ZrTe (No. 225) | GGA-PBEsol (remark: doubtful) | average Fermi velocity 5.559 10⁵ m/s